Simulation summary

RPBE predicts that triclinic Ag13Zn2 in P-1, no. 2 (remark: −0.03 eV and +0.04 eV on other faces) has an adsorption energy of H less that of OH by RPBE of 0.23 eV.